| formula | symmetry | system | method | remark | result |
|---|---|---|---|---|---|
| ruthenium | P6$_3$/mmc, no. 194 | isolated 1.07 nm thick (0001) slab, 5 atomic planes, ordered array of 7.9 H adatoms per nm² on the upper surface, at 300 K, current flow in the [11$\bar{2}$0] direction | DFT (r2SCAN) | not checked against measurements | ballistic conductance divided by width (G$_b$/W) 21.6 G₀/nm; ballistic Landauer conductance per cross-sectional area G/A 1.57 ×10¹⁵ S/m²; area-normalized ballistic conductance relative to bulk 1.07; conductivity relative to bulk at the same constant relaxation time 0.784; ballistic conductance normalised by that of the bare film for the same transport direction 0.887 |
| IrAl | Pm$\bar{3}$m, no. 221 | isolated 0.64 nm thick (110) slab, 3 atomic planes, ordered array of 7.9 F adatoms per nm² on the upper surface, at 300 K, current flow in the [001] direction | PBEsol on rescaled r²SCAN geometries | not checked against measurements | ballistic conductance divided by width (G$_b$/W) 7.05 G₀/nm; ballistic Landauer conductance per cross-sectional area G/A 0.861 ×10¹⁵ S/m²; area-normalized ballistic conductance relative to bulk 2.51; conductivity relative to bulk at the same constant relaxation time 2.09; ballistic conductance normalised by that of the bare film for the same transport direction 0.797 |
| niobium arsenide | I4$_1$md, no. 109 | isolated 1.18 nm thick (001) slab, non-symmetric slab, 8 layers of atoms, niobium-terminated upper face decorated with ordered oxygen adatoms (8.3 nm⁻²), at 300 K, current parallel to the less resistive <100> axis in the film plane | RPBE on rescaled r²SCAN geometries | not checked against measurements | ballistic conductance divided by width (G$_b$/W) 4.90 G₀/nm; ballistic Landauer conductance per cross-sectional area G/A 0.320 ×10¹⁵ S/m²; area-normalized ballistic conductance relative to bulk 5.98; conductivity relative to bulk at the same constant relaxation time 5.60; ballistic conductance normalised by that of the bare film for the same transport direction 1.16 |
| molybdenum | Im$\bar{3}$m, no. 229 | isolated 1.42 nm thick (100) slab, [001] transport, 9 ML slab, 300 K | PBEsol on rescaled r²SCAN geometries | not checked against measurements | conductance per unit width in the ballistic limit (Fermi energy shifted by -0.2 eV) 16.1 G₀/nm; conductance per unit width in the ballistic limit (Fermi energy shifted by -0.1 eV) 16.4 G₀/nm; conductance per unit width in the ballistic limit (Fermi energy shifted by +0.1 eV) 18.7 G₀/nm; conductance per unit width in the ballistic limit (Fermi energy shifted by +0.2 eV) 17.9 G₀/nm |
| nickel monoaluminide | Pm$\bar{3}$m, no. 221 | isolated 1.82 nm thick (110) slab, 9 atomic planes, ordered array of 8.6 N adatoms per nm² on the upper surface, at 300 K, current flow in the [001] direction | DFT (r2SCAN) | not checked against measurements; the adsorbed layer is unstable against desorbing as molecules | conductance per unit width in the ballistic limit (Fermi energy shifted by -0.2 eV) 19.1 G₀/nm; conductance per unit width in the ballistic limit (Fermi energy shifted by -0.1 eV) 18.5 G₀/nm; conductance per unit width in the ballistic limit (Fermi energy shifted by +0.1 eV) 18.0 G₀/nm; conductance per unit width in the ballistic limit (Fermi energy shifted by +0.2 eV) 18.2 G₀/nm |
| NiSi | Pnma | free-standing 0.84 nm thick (001) film, 12 atomic layers, both faces Si-terminated and cut 0.59 Å above the next Ni layer, with 5.9 O atoms/nm² adsorbed in an ordered layer on the top face, 300 K, current along [010] | RPBE on rescaled r²SCAN geometries | not checked against measurements | ballistic conductance divided by width (G$_b$/W) 5.67 G₀/nm; ballistic Landauer conductance per cross-sectional area G/A 0.517 ×10¹⁵ S/m²; area-normalized ballistic conductance relative to bulk 0.918; conductivity relative to bulk at the same constant relaxation time 0.653 |
| molybdenum phosphide | P$\bar{6}$m2, no. 187 | isolated 0.8 nm thick (0001) slab, 5 atomic planes, Mo termination on each side, ordered F adsorption on the top surface at 5.5 atoms nm⁻², [11$\bar{2}$0] transport at 300 K | DFT (r2SCAN) | not checked against measurements | conductance per unit width in the ballistic limit (Fermi energy shifted by -0.2 eV) 7.76 G₀/nm; conductance per unit width in the ballistic limit (Fermi energy shifted by -0.1 eV) 6.85 G₀/nm; conductance per unit width in the ballistic limit (Fermi energy shifted by +0.1 eV) 4.60 G₀/nm; conductance per unit width in the ballistic limit (Fermi energy shifted by +0.2 eV) 4.30 G₀/nm |
| ruthenium aluminide | Pm$\bar{3}$m, no. 221 | isolated 0.78 nm thick (111) slab, 9 atomic planes, Al termination on each side, ordered Cl adsorption on the top surface at 6.5 atoms nm⁻², [1$\bar{2}$1] transport at 300 K | DFT (r2SCAN) | not checked against measurements | ballistic conductance divided by width (G$_b$/W) 5.15 G₀/nm; ballistic Landauer conductance per cross-sectional area G/A 0.514 ×10¹⁵ S/m²; area-normalized ballistic conductance relative to bulk 0.376; conductivity relative to bulk at the same constant relaxation time 0.225; ballistic conductance normalised by that of the bare film for the same transport direction 1.03 |
| ZrN | Fm-3m | free-standing 0.92 nm thick (100) film, 4 atomic layers, 300 K, current along [001] | DFT (r2SCAN) | not checked against measurements | conductance per unit width in the ballistic limit (Fermi energy shifted by -0.2 eV) 9.98 G₀/nm; conductance per unit width in the ballistic limit (Fermi energy shifted by -0.1 eV) 10.8 G₀/nm; conductance per unit width in the ballistic limit (Fermi energy shifted by +0.1 eV) 11.8 G₀/nm; conductance per unit width in the ballistic limit (Fermi energy shifted by +0.2 eV) 12.4 G₀/nm |
| tungsten | Im$\bar{3}$m, no. 229 | isolated 0.67 nm thick (110) slab, [001] transport, 3 ML slab, 300 K | PBEsol on rescaled r²SCAN geometries | not checked against measurements | ballistic conductance divided by width (G$_b$/W) 12.4 G₀/nm; ballistic Landauer conductance per cross-sectional area G/A 1.44 ×10¹⁵ S/m²; area-normalized ballistic conductance relative to bulk 1.45; conductivity relative to bulk at the same constant relaxation time 1.10 |
| niobium | Im$\bar{3}$m, no. 229 | isolated 1.15 nm thick (111) slab, [1$\bar{2}$1] transport, 12 ML slab, 300 K | PBEsol + non-self-consistent spin-orbit coupling on rescaled r²SCAN geometries | not checked against measurements; functionals differ widely on its moments | conductance per unit width in the ballistic limit (Fermi energy shifted by -0.2 eV) 12.1 G₀/nm; conductance per unit width in the ballistic limit (Fermi energy shifted by -0.1 eV) 8.33 G₀/nm; conductance per unit width in the ballistic limit (Fermi energy shifted by +0.1 eV) 7.69 G₀/nm; conductance per unit width in the ballistic limit (Fermi energy shifted by +0.2 eV) 8.41 G₀/nm |
| tungsten carbide | P$\bar{6}$m2, no. 187 | isolated 2.98 nm thick (0001) slab, 21 atomic planes, both outermost planes W, [1$\bar{1}$00] transport at 300 K | PBEsol on rescaled r²SCAN geometries | not checked against measurements | conductance per unit width in the ballistic limit (Fermi energy shifted by -0.2 eV) 16.5 G₀/nm; conductance per unit width in the ballistic limit (Fermi energy shifted by -0.1 eV) 15.2 G₀/nm; conductance per unit width in the ballistic limit (Fermi energy shifted by +0.1 eV) 11.5 G₀/nm; conductance per unit width in the ballistic limit (Fermi energy shifted by +0.2 eV) 10.3 G₀/nm |
| Al | Fm-3m | free-standing 0.71 nm thick (110) film, 5 atomic layers, 300 K, current along [1-10] | DFT (r2SCAN) | not checked against measurements | conductance per unit width in the ballistic limit (Fermi energy shifted by -0.2 eV) 11.2 G₀/nm; conductance per unit width in the ballistic limit (Fermi energy shifted by -0.1 eV) 11.8 G₀/nm; conductance per unit width in the ballistic limit (Fermi energy shifted by +0.1 eV) 12.7 G₀/nm; conductance per unit width in the ballistic limit (Fermi energy shifted by +0.2 eV) 13.5 G₀/nm |
| Ru2Si | Pnma | free-standing 0.99 nm thick (001) film, 16 atomic layers, both faces Si-terminated and cut 0.24 Å above the next Ru layer, 300 K, current along [100] | PBEsol + non-self-consistent spin-orbit coupling on rescaled r²SCAN geometries | not checked against measurements | ballistic conductance divided by width (G$_b$/W) 4.90 G₀/nm; ballistic Landauer conductance per cross-sectional area G/A 0.387 ×10¹⁵ S/m²; area-normalized ballistic conductance relative to bulk 0.788; conductivity relative to bulk at the same constant relaxation time 0.573 |
| platinum silicide | Pnma, no. 62 | isolated 1.12 nm thick (100) slab, 16 atomic planes, Si termination top and bottom, bulk-truncated d$_{12}$(Si–Pt) = 0.96 Å, 300 K, I ∥ [010] | DFT (r2SCAN) | not checked against measurements | conductance per unit width in the ballistic limit (Fermi energy shifted by -0.2 eV) 6.45 G₀/nm; conductance per unit width in the ballistic limit (Fermi energy shifted by -0.1 eV) 6.24 G₀/nm; conductance per unit width in the ballistic limit (Fermi energy shifted by +0.1 eV) 6.06 G₀/nm; conductance per unit width in the ballistic limit (Fermi energy shifted by +0.2 eV) 5.79 G₀/nm |
| tantalum | Im$\bar{3}$m, no. 229 | isolated 1.4 nm thick (110) slab, [001] transport, 6 ML slab, 300 K | DFT (r2SCAN) | not checked against measurements | ballistic conductance divided by width (G$_b$/W) 29.4 G₀/nm; ballistic Landauer conductance per cross-sectional area G/A 1.62 ×10¹⁵ S/m²; area-normalized ballistic conductance relative to bulk 0.920; conductivity relative to bulk at the same constant relaxation time 0.852 |